Co$_{2}$AgCu (P2/m, monoclinic) by PET-OMat-S (machine-learned potential) -> ΔE$_{f}$ 0.33 eV per atom
dimanganese antimonide (Mn$_{2}$Sb) (P4/nmm, tetragonal) by PET-OMat-S (machine-learned potential) (remark: not the ground state) -> ΔE$_{f}$ 0.06 eV per atom [lab value: formation enthalpy = -7.8 kcal/mol (298 K)]
Al2SiO5 (Cmcm) by r²SCAN (remark: doubtful: it includes the strain energy of another functional's geometry) -> ΔE$_{f}$ -3.14 eV per atom [lab value: Al2SiO5 (sillimanite, Pnma): formation enthalpy = -2589.1 kJ/mol]
HfTiSe$_{3}$Te, two-dimensional (2D) nanosheet by r²SCAN (remark: doubtful: it includes the strain energy of another functional's geometry) -> ΔE$_{f}$ -1.25 eV per atom